- the gas-phase ion-pair formation e⁻ + GeMe2(NH2) → GeMe(NH2)⁺ + CH3⁻ + e⁻: ωB97M-V//ωB97X-D3(BJ) (remark: not checked against measurements) thermodynamic threshold energy at 0 K 9.54 eV
- gas-phase dissociative electron attachment e⁻ + BH2Me → BHMe + H⁻: B2GP-PLYP-D3(BJ)//ωB97X-D3(BJ) (remark: not checked against measurements) thermodynamic threshold energy at 0 K 3.85 eV
- gas-phase DEA channel CoF₂(NH₂) + e⁻ → CoF₂ + NH₂⁻: B2GP-PLYP-D3(BJ)//ωB97X-D3(BJ) (remark: not checked against measurements) thermodynamic threshold energy at 0 K 0.75 eV
- reaction RuFCl₃(g) + e⁻ → RuFCl₂(g) + Cl⁻(g): ωB97M-V//ωB97X-D3(BJ) (remark: not checked against measurements; a ground state's spin is unsure) thermodynamic threshold energy at 0 K -1.31 eV